Within LAK on r²SCAN geometries, a Zn atom (neighbours O at 1.86, 1.90 and 2.05 Å; nearest metal In at 2.95 Å; 1.92 Å from the defect) at an O vacancy (charge +1; the missing O was bonded to 1 In and 3 Zn; nearest metals Zn at 1.9 Å, Zn at 2.1 Å, In at 2.1 Å, Zn at 2.5 Å and Ga at 3.3 Å) in non-crystalline InGaZnO4 (remark: not checked against measurements; a learned potential made the glass; it may ionize in a larger cell; the isotropic part lacks core polarization; this form is never the stable one in HSE06) is found to have an a_iso(⁶⁷Zn) of 157 MHz, a principal value of A(⁶⁷Zn) with the smallest magnitude of 149 MHz, a ⁶⁷Zn hyperfine principal value (intermediate in magnitude) of 151 MHz and a ⁶⁷Zn hyperfine tensor eigenvalue of greatest magnitude of 171 MHz.